Task: estimate the r2SCAN+rVV10 result for the 1L-GeSe/Ru(0001) interface (remark: the sheet didn't stay whole).
Answer: unrelaxed work of adhesion 2.57 J m-2, interlayer spacing at the contact 2.26 angstrom, contact work function 5.16 eV and vacuum level shift on adding the 2D layer -0.711 eV

Task: estimate the r2SCAN+rVV10 result for the 1L-WSi2N4/RuAl(110) interface.
Answer: unrelaxed work of adhesion 0.415 J m-2, interlayer spacing at the contact 3.33 angstrom, contact work function 4.88 eV and vacuum level shift on adding the 2D layer -0.776 eV

Q: What does r2SCAN+rVV10 give for monolayer MoSi2N4 on TiS2?
A: The unrelaxed work of adhesion is 0.300 J m-2, the interlayer spacing at the contact is 3.26 angstrom, the contact work function is 5.92 eV and the vacuum level shift on adding the 2D layer is -0.494 eV.

Q: What does r2SCAN+rVV10 give for the 1L-SnO/1T-TaS2 interface?
A: The unrelaxed work of adhesion is 0.243 J m-2, the interlayer spacing at the contact is 3.47 angstrom, the contact work function is 5.19 eV and the vacuum level shift on adding the 2D layer is -0.304 eV.

Q: What does r2SCAN+rVV10 give for the 1L-Sb2Te3/Ti3C2Cl2 interface?
A: The unrelaxed work of adhesion is 0.232 J m-2, the interlayer spacing at the contact is 3.54 angstrom, the contact work function is 4.53 eV and the vacuum level shift on adding the 2D layer is 0.0502 eV.

Q: What does r2SCAN+rVV10 give for the 1L-ZrSe3/graphite interface?
A: The unrelaxed work of adhesion is 0.299 J m-2, the interlayer spacing at the contact is 3.52 angstrom, the contact work function is 4.52 eV and the vacuum level shift on adding the 2D layer is 0.397 eV.

Q: What does r2SCAN+rVV10 give for the 1L-MoSe2/1T-TaS2 interface?
A: The unrelaxed work of adhesion is 0.357 J m-2, the interlayer spacing at the contact is 3.17 angstrom, the contact work function is 5.20 eV and the vacuum level shift on adding the 2D layer is -0.148 eV.

Task: estimate the r2SCAN+rVV10 result for monolayer ZrS3 on Mo(110) (remark: the sheet didn't stay whole).
Answer: unrelaxed work of adhesion 5.54 J m-2, interlayer spacing at the contact 1.86 angstrom, contact work function 4.68 eV and vacuum level shift on adding the 2D layer 0.00789 eV